Crystal; Symmetry; Functional; Formation energy [eV per atom]
ZrTiIr2As2; Pm; r²SCAN; -1.0
CuMg14ZnO16; Pmmm; r2SCAN+U; -2.8
PdPt2Sb2; R-3m; r²SCAN; -0.4
MnPd6Au2; P-1; r²SCAN; -0.2